Simulation summary

MnP-type NiSi (space group Pnma), under biaxial strain of +2% in the (100) plane, other dimensions fixed; PBEsol; frequency of the lowest Γ-point optical mode (negative values denote imaginary frequencies): 144.1 cm^-1
TiNb2Ru3 (space group P4/mmm); PET-OMat-S (machine-learned potential); mean atomic volume: 16 Å^3/atom
CdCaGe (space group P4/nmm); optPBE-vdW; frequency of the lowest Γ-point optical mode (negative values denote imaginary frequencies): 76.47 cm^-1
AgLi₃Ba₄P₄ (space group Imm2); r²SCAN+rVV10; heat of formation: -1.1 eV/atom
Mg₆SeS₅ (space group P6̄2m); PET-OMAD-S (machine-learned potential); heat of formation: -1.4 eV/atom
InNi₃Ag₂ (space group R3̄m); HSE06; density of electronic states g(E) within roughly 0.2 eV on either side of the Fermi level: 0.406 states/eV per atom
TiGeO₄ (space group I4₁/a); r²SCAN (remark: without LO-TO splitting); highest-frequency Γ mode without LO–TO splitting: 811 cm^-1
Ba2SrCu6Ga3 (space group C2/m); MACE-MPA-0 (machine-learned potential); bulk modulus: 45 GPa
MoC (space group Cmcm), at 8 GPa; r²SCAN-L; mean atomic volume: 11 Å^3/atom
Ga₇P₅Sb₂ (space group R3m); r²SCAN+D4; mean atomic volume: 22 Å^3/atom
Ca₂Sr₂Sb₂S (space group I4/mmm), constrained to the Sr₂Ca₂Bi₂S lattice; HSE06; calculated electronic band gap: 1.5 eV
Zr₃N (space group P6₃22); LDA; mean atomic volume: 17 Å^3/atom